DFT results

HISS predicts that BaSrSe2O6 in R-3 has a Θ_D (elastic) of 278.3 K. PBEsol predicts that Au2SnSb in #160 has a Θ_D (elastic) of 132.5 K. PBEsol predicts that ZnNiP in #216 has a Θ_D (elastic) of 349.3 K. HSE06 gives Y2Co3Ge in R-3m a Θ_D (elastic) of 333.6 K. PBE0-1/3 predicts that MgGa2O4 (magnesium gallate) in #63 has a Θ_D (elastic) of 646.7 K. rev-vdW-DF2 gives SrCaN12 in F222 a Θ_D (elastic) of 363.1 K. BEEF-vdW gives GaSiO3 in P-31m a Θ_D (elastic) of 621.6 K. SevenNet-0 (machine-learned potential) predicts that AlIn3O4F4 in #156 has a Θ_D (elastic) of 364.6 K. PBEsol predicts that NaGaGeO4 in I-4 has a Θ_D (elastic) of 334.9 K. PBEsol predicts that Sr2TiPbO6 in #12 has a Θ_D (elastic) of 431.8 K. PET-OMAD-S+D3(BJ) (machine-learned potential) predicts that Cs2RbMg3H9 in #166 has a Θ_D (elastic) of 342.1 K. PBEsol predicts that Zn3Se2Te in #119 has a Θ_D (elastic) of 252.2 K.